First-principles data

PET-MAD-S 1.6 (machine-learned potential) gives TiRuIrAl [P4mm] a compression modulus of 199 GPa.

DFT-PBE predicts that Si3C2Sn [I-4m2] has an a-axis length of 3.061 Å, a c-axis length of 19.94 Å, a D_calc of 4.035 g/cm³, a mean NN distance of 2.083 Å, a shortest bond length from Si to its first coordination sphere of 1.884 Å and a distance from Si to its farthest first-shell neighbor of 1.893 Å.

DFT-PBE gives SrPbTi₂O₆ [P4mm] a cell volume per atom of 12.9 Å^3/atom.

DFT-r2SCAN predicts that ZrTa2C3 [P-3m1] has an electronic DOS in a window of about ±0.2 eV centered on the Fermi energy of 0.272 states/eV per atom.